{"formula": "solid Ca(C9H10BN6)2 (C9H10BN6 has SMILES c1cnn([BH-](n2cccn2)n2cccn2)c1)", "case": "molecular solid in P21/c, primitive cell of 4 formula units, assumed to pack like the corresponding strontium compound", "xc": "PBE0-D4//rev-vdW-DF2", "remark": "the same calculation in rev-vdW-DF2 missed its lab check on differences between like compounds", "ΔH_subl at T = 298 K [kJ/mol]": 149.7}
{"formula": "HfZrO4", "sg": "Pc", "case": "pair made of Al incorporated on the Zr sublattice and Al incorporated on the Hf sublattice, polar orthorhombic phase, Hf and Zr in alternate (001) planes, charge -1, spin 1/2, about C1 symmetry, nucleus: Al with 6 O at 1.90 to 2.16 Å, part of the defect, 4.28 Å from the atom with the most spin", "xc": "hybrid DFT (HSE06)", "remark": "this charge is never the stable one; the isotropic part lacks core polarization", "smallest-magnitude principal value of the ²⁷Al hyperfine tensor [MHz]": -0.31, "²⁷Al principal hyperfine constant Aii (middle in magnitude) [MHz]": 0.34, "largest-magnitude principal component of A(²⁷Al) [MHz]": -0.34}
{"formula": "amorphous In-Ga oxide (In:Ga = 2:1)", "case": "O atom (bonded to 2 In and 1 Ga; 2.72 Å from the defect) at an O vacancy holding one H (charge -1; as H on metal; the missing O was bonded to 2 In and 2 Ga; nearest metals In at 1.9 Å, Ga at 1.9 Å, Ga at 2.1 Å, In at 2.6 Å and Ga at 3.5 Å)", "xc": "DFT (r2SCAN)", "remark": "not checked against measurements; a learned potential made the glass; metals trap two of the electrons, and in HSE06 such forms are almost never as stable as charge +1; without the cell's charged background, about 0.2 eV higher per unit of positive charge; with the core hole its sign may differ", "initial-state O 1s core-level binding energy shift relative to the O average in the defect-free film [eV]": -0.09, "O 1s binding energy shift in the initial-state approximation, relative to the same atom without the defect [eV]": -0.37}
{"formula": "solid Mg(thf)(C5H5)2", "case": "molecular crystal, space group C2/c, 2 formula units per primitive cell", "xc": "rev-vdW-DF2", "remark": "this method missed its lab check on differences between like compounds; this functional's sublimation energies depend on the pseudopotentials", "ΔE_sub (static, no vibrations) [kJ/mol]": 135.5, "ΔH_subl at T = 298 K [kJ/mol]": 128.5, "energy required to separate the crystal into isolated molecules frozen at their crystal geometry [kJ/mol]": 140.7, "molecular relaxation energy (gas-phase minimum minus isolated molecule at its crystal geometry) [kJ/mol]": -5.2}
{"formula": "gas-phase dissociative ionization e⁻ + Ga(OH)(Me-amd)2 → Ga(Me-amd)2 + OH⁺ + 2 e⁻", "case": "Me-amd: N,N'-dimethylacetamidinato", "xc": "r²SCAN-D4//ωB97X-D3(BJ)", "remark": "not checked against measurements", "thermodynamic energy threshold E_thr at 0 K [eV]": 17.42}
{"formula": "amorphous Al2O3 with 7.2 OH per nm²", "case": "surface O atom (bonded to H and 2 Al; donating an H bond to O; 2.5 Å below the adsorbate-free surface's top heavy atom) beside intact adsorbed octafluorocyclobutane, coverage 0.90 per nm²", "xc": "PBEsol ΔSCF on r²SCAN+rVV10 geometries", "remark": "its lab check passed, but had no case like this; one small patch, and a learned potential made the glass; the surface is metastable, as it has a lower form; a bond of the surface opens", "O 1s BE (vs. E_vac of the adsorbate-free surface, one-point calibration to experiment) [eV]": 537.73, "O 1s relative binding energy (substrate line set to zero) [eV]": 1.69}
{"formula": "BiSbTe3", "sg": "P2/m", "case": "Pd incorporated on the Bi sublattice, ordered compound, μi set to the pure elements", "xc": "rev-vdW-DF2 with HSE06 band edges", "remark": "an unsure finite-size correction; not checked against measurements", "defect formation energy at mid-gap [eV]": 0.67, "ground-state defect charge for EF − EV = Eg/2 [e]": -1}
{"formula": "amorphous Ga-Zn-O with Ga:Zn = 5:1", "case": "O atom (bonded to 2 Ga and 1 Zn; 3.60 Å from the defect) at interstitial H (charge -1; as H on metal; nearest metals Ga at 1.6 Å, Zn at 2.0 Å, Ga at 3.1 Å, Zn at 3.1 Å and Zn at 3.2 Å)", "xc": "LAK on r²SCAN geometries", "remark": "such values missed their lab check; a learned potential made the glass; usually not the lowest form at this charge; includes a lasting rearrangement of the glass", "¹⁷O NMR quadrupolar coupling parameter C_Q [MHz]": 4.90}
{"formula": "diffusion of the pair of substitutional Cl and a vacancy on Si sites along the coincidence interface of tetragonal MoSi2(110) with Ti-terminated TiN(111)", "case": "4:9 coincidence cell, rotation angle 0.1°, TiN strained by 0.9% and 0.6%", "xc": "RPBE", "remark": "the same calculation in r2SCAN missed its lab check; an idealized interface", "segregation energy of the defect from the MoSi2 lattice interior (negative = trapped at the boundary) [eV]": -2.24}
{"formula": "(0001)-oriented β-Si3N4 with 6.0 NH2 and 6.0 NH surface species per nm²", "case": "band of the Si-N stretch of NH2 bonded to Si (3 modes per cell) at the reacting site before the step N-H* + Hf(OMe)4 → N-Hf(OMe)3* + MeOH, cell area 1.5 nm²", "xc": "r²SCAN+rVV10", "average length of the bonds undergoing the stretching vibration [Å]": 1.728, "axial component of the bond's Cartesian interatomic force constant [eV/Å²]": 20.2}
{"formula": "amorphous In-Ga-O with In:Ga = 1:5", "case": "In atom (bonded to 5 O and 1 H; to 5 O without the defect; 2.17 Å from the defect) at an O vacancy with one H 3.0 Å away (charge -1; as H on metal; the missing O was bonded to 3 Ga; the metals nearest to the vacant site are Ga at 1.4 Å, Ga at 1.7 Å, Ga at 2.2 Å, Ga at 3.5 Å and Ga at 3.5 Å)", "xc": "LAK on r²SCAN geometries", "remark": "such values missed their lab check, which had only other elements; a learned potential made the glass; metals trap two of the electrons, and in HSE06 such forms are almost never as stable as charge +1; includes a lasting rearrangement of the glass", "¹¹⁵In C_Q [MHz]": 217}
{"formula": "Ge dangling bond (Ge_3≡Ge•) with added Cl near the GeO2/Ge(001) interface", "case": "1.5 Å from interface 2 on the Ge side", "xc": "hybrid DFT (HSE06)", "remark": "one site in one model; shallow levels aren't counted; a lower structure may be missing", "thermodynamically stable charge state across the entire band gap of Ge [e]": 0.00}
{"formula": "bare AlN(10-10)", "case": "ordered monolayer of the carboxylic acid C7H5F9O2 (R-COOH → RCOO* + H*, R = 1H,1H,2H,2H-perfluorohexyl, H* on a surface anion)", "xc": "BEEF-vdW on rev-vdW-DF2 geometries", "remark": "not checked against measurements; a small difference, which magnifies errors", "grafting energy per additional molecule between grafting densities of 2.16 and 2.59 nm⁻² (negative = favourable) [eV]": -4.6, "grafting energy per additional molecule between grafting densities of 2.59 and 3.24 nm⁻² (negative = favourable) [eV]": -5.3}
{"formula": "protolytic ligand substitution of Ga(CH3)3(g) with (CH3)3CNH2(g) that produces Ga((CH3)3CNH)(CH3)2(g) and releases CH4(g)", "xc": "transition-state theory with Eckart tunneling on PBE0-D3(BJ)//ωB97X-D3(BJ)", "remark": "the same calculation in ωB97M-V missed its lab check on rates", "log10 k at 100 °C (high-pressure limit, k in cm³ molecule⁻¹ s⁻¹)": -21.9, "log10 k at 200 °C (high-pressure limit, k in cm³ molecule⁻¹ s⁻¹)": -20.6, "log10 k at 300 °C (high-pressure limit, k in cm³ molecule⁻¹ s⁻¹)": -19.6, "log10 k at 400 °C (high-pressure limit, k in cm³ molecule⁻¹ s⁻¹)": -18.9}
{"formula": "amorphous 5:1:3 indium-gallium-zinc oxide", "case": "Zn atom (bonded to 4 O; 3.93 Å from the defect) at an O vacancy with one H 2.4 Å away (charge -1; as H on metal; the missing O was bonded to 2 In, 1 Ga and 1 Zn; the metals nearest to the vacant site are In at 1.5 Å, In at 1.8 Å, Zn at 2.6 Å, Ga at 2.9 Å and Zn at 3.7 Å)", "xc": "DFT (r2SCAN)", "remark": "not checked against measurements; a learned potential made the glass; it may ionize in a larger cell; metals trap two of the electrons, and in HSE06 such forms are almost never as stable as charge +1; without the cell's charged background, about 0.2 eV higher per unit of positive charge; with the core hole its sign may differ", "initial-state Zn 1s core-level binding energy shift relative to the Zn average in the defect-free film [eV]": -0.19, "Zn 1s binding energy shift in the initial-state approximation, relative to the same atom without the defect [eV]": 0.07}
{"formula": "Si-C scission of SiF3-C2H5 by undissociated HF in water, modelling a low-k film before or after plasma exposure", "case": "3 extra explicit H2O, [etchant] = 1 M, associative pathway", "xc": "r²SCAN-D4/SMD//B3LYP-D4", "remark": "this method missed its lab check", "Gibbs free energy barrier at 25 °C (largest rise from the reactants or any preceding minimum) [kJ/mol]": 118.7, "base-10 logarithm of the per-bond Eyring rate in s⁻¹ at 25 °C and an etchant concentration of 1 mol L⁻¹": -8.0}